In experiments on TaN (hexagonal), the Young's modulus is 590 GPa. According to GGA-PBE, θ-tantalum(III) nitride [P6̄m2, hexagonal] has a density of states within about 0.2 eV of the Fermi level of 0.035 states/eV per atom, a shear modulus (Hill average) of 239.7 GPa, a Young's modulus (Hill average) of 582.1 GPa, an elastic constant C11 of 634.3 GPa, an elastic constant C12 of 203.4 GPa and an elastic constant C13 of 144.8 GPa.

At the WC level, monoclinic CaMn₂O₄ [C2/c, monoclinic] (remark: doubtful: it includes the strain energy of another functional's geometry) shows a formation energy of -2.30 eV/atom.

According to rSCAN, tetragonal Ge₃Sn [P4̄m2, tetragonal] (+1% isotropic strain within the (100) plane) has a volume of 26.3 Å³/atom.

According to rSCAN, trigonal N₂NbTa [P3m1, trigonal] has a volume of 10.6 Å³/atom.